Calculated properties

PBE0 predicts that Ge1 O4 Sn1 [P21] has a calculated lowest direct bandgap of 4.770 eV. DFT (LDA) gives W3MoSe2Te6 [Pm] (remark: doubtful: it includes the strain energy of another functional's geometry) a formation energy of -0.26 eV/atom. DFT-HSE06 gives Cr1 F12 Na4 Pt1 [R-3m] a total magnetic moment per atom of 0.11 Bohr magnetons per atom. DFT-PBEsol gives Cd1 O2 Zn1 [P3m1] (+2% uniaxial strain along [0001]) an average Poisson strain of -0.820 %. DFT-PBEsol predicts that half-Heusler TiCoAs [F-43m] has a Hill-averaged shear modulus G_H of 97.28 GPa, a modulus of elasticity (Hill average) of 247.5 GPa, a single-crystal elastic constant C11 of 303.9 GPa, a single-crystal elastic constant C12 of 119.5 GPa and a single-crystal elastic constant C44 of 100.8 GPa. SevenNet-l3i5+D3(BJ) (machine-learned potential) predicts that Al2 Bi1 La1 O6 [P4/mmm] has a compression modulus of 212 GPa. DFT-PBEsol gives Ba2 Hf3 O9 Sr1 [P-3m1] a CBM effective mass of 0.47 m_e. rVV10 predicts that O6 Pb2 Ru1 Ti1 [P4/mmm] has a total magnetic moment per atom of 0.10 Bohr magnetons per atom. DFT-PBE predicts that TaNbAsP [Pmm2] (+1.5% biaxial strain in the (001) plane) (remark: doubtful) has a DOS near E_F (about ±0.2 eV) of 0.105 states/eV per atom. rev-vdW-DF2 gives Li2 Nb4 O11 [C2/m] (at 9 GPa) a calculated lowest direct bandgap of 2.504 eV. AM05 gives Ba2FeNbO6 (barium ferroniobate) [P4/mmm] (-1.6% biaxial strain in the (110) plane) a calculated bandgap of 0.00 eV. PBE+D3(BJ) gives In2 S1 Se1 [P-6m2] a compression modulus of 30 GPa. DFT (LDA) predicts that a sheet of MoSe2 (molybdenum(IV) selenide) has a lowest zone-centre optic mode frequency (negative when imaginary) of 170.8 cm^-1. PBE+U predicts that Ba2 F6 O1 V1 [Cc] has a total magnetic moment per atom of 0.10 Bohr magnetons per atom. MEAM (force field) gives Cr1 Ni3 [R-3m] (-2.4% biaxial strain in the (0001) plane) a strain energy per atom of 17.16 meV/atom and a ⟨σ_∥⟩ (tension positive) of -11.03 GPa. WC gives tetragonal lanthanum oxide chloride [P4/nmm] a calculated lowest direct bandgap of 3.989 eV. DFT-PBE gives GeSi2N4 [Pm] (-0.8% biaxial strain in the (001) plane) a hole eff. mass (directional harmonic avg.) of 1.245 m_e, a strain energy per atom of 1.906 meV/atom and a ⟨σ_∥⟩ (tension positive) of -3.273 GPa. DFT-PBE gives V2Co6P3 [Pmmn] a volume of 11.1 Å^3/atom. DFT (LDA) predicts that YSi2 (yttrium disilicide) [P6/mmm] (+3% biaxial strain in the (0001) plane, other dimensions held) has a DOS near E_F (about ±0.2 eV) of 0.598 states/eV per atom, a strain energy per atom of 23.14 meV/atom and a ⟨σ_∥⟩ (tension positive) of 6.457 GPa. PBE+D3(BJ) gives CdI2-type MgBr2 [P-3m1] (+1% biaxial strain in the (0001) plane) a total (electronic + ionic) dielectric constant of 6.3. DFT-PBEsol gives Ag5 As1 [R32] (+0.8% biaxial strain in the (0001) plane) a lattice parameter a of 5.073 angstrom, a cell length c of 13.80 angstrom, a density ρ of 9.952 g/cm3, an average nearest-neighbor distance of 2.847 angstrom, a minimum distance from As to its nearest neighbors of 2.854 angstrom and a longest As–neighbour distance in the first coordination sphere of 2.929 angstrom. DFT-PBEsol predicts that Al2 As2 In3 P3 [Cm] has a minimum distance from Al to its nearest neighbors of 2.364 angstrom and a longest Al–neighbour distance in the first coordination sphere of 2.454 angstrom. SevenNet-0 (machine-learned potential) gives F1 H2 Sc1 [P4/mmm] a formation energy of -1.40 eV/atom. RPBE+D3 predicts that zinc-blende GaP [F-43m] has a hole eff. mass (directional harmonic avg.) of 0.207 m_e. Measurements on it find a hole mass of 0.6 m_e (cubic).